Computed values

When hexagonal MgAu6Zn6 (P6/mmm) is calculated with DFT-r2SCAN, the formation energy from the elements is -0.26 eV per atom.
When monoclinic Tl3Ho2BiTe6 (C2/m) is calculated with r2SCAN+rVV10, the formation energy from the elements is -0.93 eV per atom.
We ran r2SCAN+rVV10 on AuSb4 (P21/c) and found that its formation energy from the elements is 0.05 eV per atom.
We ran DFT-r2SCAN on orthorhombic VB (Pnma) and found that its formation energy from the elements is -0.91 eV per atom. As measured, VB (Cmcm) has a formation enthalpy of -138.49 kJ/mol (298 K).
When C14H20Cl4N2O4U (P-1) is calculated with r2SCAN+rVV10, the formation energy from the elements is -0.52 eV per atom.
When rhombohedral V7Al (R-3m) is calculated with DFT-r2SCAN, the formation energy from the elements is -0.08 eV per atom.
We ran DFT-r2SCAN on monoclinic Mn3ZnN (P21/m) and found that its formation energy from the elements is -0.33 eV per atom.
We ran DFT-r2SCAN on WC-type HfS and found that its formation energy from the elements is -1.69 eV per atom.
When Cs6Ni5F16 (Cmce) is calculated with r2SCAN+U, the formation energy from the elements is -2.65 eV per atom.
We ran DFT-r2SCAN on orthorhombic BaCuSi2 (Pmmn) and found that its formation energy from the elements is -0.33 eV per atom.
When Cr3CoIr4 (I4/mmm) is calculated with DFT-r2SCAN, the formation energy from the elements is -0.20 eV per atom.
When tetragonal K3TlI4 (I4/mmm) is calculated with r2SCAN+rVV10, the formation energy from the elements is -1.45 eV per atom.
When triclinic Mg3Fe2O5 (P-1) is calculated with r2SCAN+U, the formation energy from the elements is -2.39 eV per atom.
We ran DFT-r2SCAN on tetragonal LaCo4Ge4 (I4/m) and found that its formation energy from the elements is -0.26 eV per atom.
When rhombohedral Ag2Zr3OF12 (R-3m) is calculated with DFT-r2SCAN, the formation energy from the elements is -3.41 eV per atom.
When orthorhombic Y2Au4Zn5 (Fmmm) is calculated with DFT-r2SCAN, the formation energy from the elements is -0.55 eV per atom.
We ran r2SCAN+rVV10 on triclinic C16H17BrClNO2 (P-1) and found that its formation energy from the elements is -0.16 eV per atom.
We ran r2SCAN+rVV10 on monoclinic In4GaS6 (Cc) and found that its formation energy from the elements is -0.64 eV per atom.
We ran r2SCAN+U on Cs2CoPd3F12 (P-1) and found that its formation energy from the elements is -2.04 eV per atom.
When monoclinic Na2LaNdSe4 (P2/m) is calculated with r2SCAN+rVV10, the formation energy from the elements is -1.99 eV per atom.
We ran DFT-r2SCAN on monoclinic YAu3Si2 (C2/m) and found that its formation energy from the elements is -0.51 eV per atom.
When tetragonal Co2ZnGa5 (P42/m) is calculated with DFT-r2SCAN, the formation energy from the elements is -0.19 eV per atom.
We ran DFT-r2SCAN on MoCrIr2 (P4/mmm) and found that its formation energy from the elements is -0.27 eV per atom.
We ran r2SCAN+rVV10 on orthorhombic BaSb2S4 (Cmcm) and found that its formation energy from the elements is -0.91 eV per atom.
When tetragonal Sc4Ru5Ga (P4/mmm) is calculated with DFT-r2SCAN, the formation energy from the elements is -0.52 eV per atom.
When orthorhombic FeSeO4 (Pnma) is calculated with r2SCAN+U, the formation energy from the elements is -1.11 eV per atom.
We ran DFT-r2SCAN on orthorhombic MnCuAu14 (Amm2) and found that its formation energy from the elements is -0.04 eV per atom.
We ran DFT-r2SCAN on orthorhombic Sc3ZrPt2 (Pmc21) and found that its formation energy from the elements is -0.99 eV per atom.
When inverse spinel NiCo2O4 (Imma) is calculated with r2SCAN+U, the formation energy from the elements is -1.20 eV per atom.
We ran DFT-r2SCAN on monoclinic CaGeO2(OH)2 (Cc) and found that its formation energy from the elements is -1.98 eV per atom.
When tetragonal Hf3Rh4Al (P4/mmm) is calculated with DFT-r2SCAN, the formation energy from the elements is -0.95 eV per atom.
We ran r2SCAN+rVV10 on LiMn3Se2S4 (P-3m1) and found that its formation energy from the elements is -0.89 eV per atom.